Q: What does DFT-HSE06 give for SrMgSi [No. 194]?
A: The computed direct band gap is 0.81 eV and the computed band-gap energy (incl. SOC) is 0.27 eV.

Task: estimate the DFT-HSE06 result for CaSnSe3 [R-3].
Answer: computed direct band gap 1.83 eV, computed band-gap energy (incl. SOC) 1.55 eV and computed SOC-corrected minimum direct gap 1.70 eV

Task: estimate the DFT-HSE06 result for Ba2GaGeAs [No. 11].
Answer: computed direct band gap 0.51 eV, computed band-gap energy (incl. SOC) 0.26 eV and computed SOC-corrected minimum direct gap 0.52 eV

Q: What does DFT-HSE06 give for Be2SnGeAs4 [I-4]?
A: The computed direct band gap is 1.61 eV, the computed band-gap energy (incl. SOC) is 1.18 eV and the computed SOC-corrected minimum direct gap is 1.49 eV.